First-principles data

formula  space group  case  functional  remark  surface formation energy [J/m^2]
Fe₂Nb₂O₇  C2/m  (010) surface, film 8.1 angstroms in thickness  DFT (r2SCAN)  -  0.53
CoNi  P-6m2  (11-20) surface, 6.1 Å film  MEAM (force field)  -  2.00
Cs₂HgF₆  Fm-3m  (110) surface, film 6.4 angstroms in thickness  mBEEF  doubtful: it includes the strain energy of another functional's geometry  0.16
Ag₈As  I4/mmm  (100) surface, film 17.3 angstroms in thickness  DFT-LDA  doubtful: it includes the strain energy of another functional's geometry  1.44
YCuP  P-6m2  (11-20) surface, 11.7 Å film  WC  doubtful: it includes the strain energy of another functional's geometry  1.64
HfN (hafnium nitride)  P6₃/mmc  (10-10) surface, film 8.1 angstroms in thickness  DFT (r2SCAN)  -  2.23
Ag₉Cu  Pmmm  (110) surface, film 4.6 angstroms in thickness  hybrid DFT (HSE06)  doubtful: it includes the strain energy of another functional's geometry  0.79
LaAgZn2  Pnma  (001) surface, 15.3 Å film  r2SCAN+SOC  doubtful: it includes the strain energy of another functional's geometry  0.91
ZrTiO₄ (zirconium titanate)  P-42₁m  (100) surface, film 11.8 angstroms in thickness  hybrid DFT (HSE06)  doubtful: it includes the strain energy of another functional's geometry  0.93
Hf₂TiAl₃  P6₃/mmc  (10-10) surface, film 13.9 angstroms in thickness  r2SCAN+SOC  doubtful: it includes the strain energy of another functional's geometry  1.81
SrRh₂Sn₂  P4/nmm  (100) surface, film 9.0 angstroms in thickness  optPBE-vdW  doubtful: it includes the strain energy of another functional's geometry  0.98
Pt2PdTe6  P-31m  (10-10) surface, 12.1 Å film  TM  doubtful: it includes the strain energy of another functional's geometry  0.90